indium gallium oxide (amorphous, 1 In per 5 Ga), 108 O atoms, quenched sample no. 8, free of defects by HSE06 on r²SCAN geometries (remark: such values missed their lab check; a learned potential made the glass) => mean absolute ¹⁷O quadrupolar coupling constant C_Q over all sites 5.08 MHz, mean absolute ¹⁷O C_Q of the 94 OM3 sites (M = metal) 5.39 MHz, mean absolute ¹⁷O C_Q of the 12 OM4 sites (M = metal) 2.55 MHz
Ga₂O₃ with an amorphous structure, 108 O atoms, quenched sample no. 8, free of defects by r2SCAN (remark: such values missed their lab check; a learned potential made the glass) => mean absolute ¹⁷O quadrupolar coupling constant C_Q over all sites 5.15 MHz, mean absolute ¹⁷O C_Q of the 102 OM3 sites (M = metal) 5.25 MHz, mean absolute ¹⁷O C_Q of the 5 OM4 sites (M = metal) 2.98 MHz
amorphous mixed oxide of indium, gallium and zinc in the atomic proportions 5:1:6, 90 O atoms, quenched sample no. 7, free of defects by HSE06 on r²SCAN geometries (remark: such values missed their lab check; a learned potential made the glass) => mean absolute ¹⁷O quadrupolar coupling constant C_Q over all sites 3.20 MHz, mean absolute ¹⁷O C_Q of the 20 OM3 sites (M = metal) 4.65 MHz, mean absolute ¹⁷O C_Q of the 69 OM4 sites (M = metal) 2.80 MHz
gallium zinc oxide (amorphous, 2 Ga per 1 Zn), 96 O atoms, quenched sample no. 8, free of defects by r2SCAN (remark: such values missed their lab check; a learned potential made the glass) => mean absolute ¹⁷O quadrupolar coupling constant C_Q over all sites 4.83 MHz, mean absolute ¹⁷O C_Q of the 87 OM3 sites (M = metal) 5.05 MHz, mean absolute ¹⁷O C_Q of the 7 OM4 sites (M = metal) 2.53 MHz
indium gallium oxide (amorphous, 1 In per 2 Ga), 108 O atoms, quenched sample no. 8, free of defects by r2SCAN (remark: such values missed their lab check; a learned potential made the glass) => mean absolute ¹⁷O quadrupolar coupling constant C_Q over all sites 4.81 MHz, mean absolute ¹⁷O C_Q of the 3 OM2 sites (M = metal) 4.70 MHz, mean absolute ¹⁷O C_Q of the 87 OM3 sites (M = metal) 5.20 MHz, mean absolute ¹⁷O C_Q of the 18 OM4 sites (M = metal) 2.94 MHz
gallium zinc oxide (amorphous, 1 Ga per 2 Zn), 84 O atoms, quenched sample no. 6, free of defects by r2SCAN (remark: such values missed their lab check; a learned potential made the glass) => mean absolute ¹⁷O quadrupolar coupling constant C_Q over all sites 3.64 MHz, mean absolute ¹⁷O C_Q of the 42 OM3 sites (M = metal) 4.68 MHz, mean absolute ¹⁷O C_Q of the 42 OM4 sites (M = metal) 2.60 MHz
gallium zinc oxide (amorphous, 1 Ga per 5 Zn), 78 O atoms, quenched sample no. 3, free of defects by HSE06 on r²SCAN geometries (remark: such values missed their lab check; a learned potential made the glass) => mean absolute ¹⁷O quadrupolar coupling constant C_Q over all sites 3.05 MHz, mean absolute ¹⁷O C_Q of the 16 OM3 sites (M = metal) 4.76 MHz, mean absolute ¹⁷O C_Q of the 60 OM4 sites (M = metal) 2.60 MHz